Crystal & System & Method & Remark & Distance between the attacked W and the leaving O [Å] & Interatomic distance from the attacked W center to the O of the reacting molecule [Å] & Separation between the incoming molecule's O and the transferred H [Å] & Separation between the departing oxygen and the hydrogen being transferred [Å] \\
\hline
non-crystalline WO$_3$ & reaction W-O + H2O → W-OH + H-O of one molecule with one W-O bond, at one 2.06 Å bond picked for a low transition state, with the attacked W bonded to 6 O, and the leaving O to 2 W at an angle of 105° to the bond, in the product & r2SCAN+rVV10 & a learned potential made the glass; other bonds change too; its cells are open ones, with large voids; the molecule falls apart with no barrier & 3.44 & 1.96 & 1.45 & 1.03 \\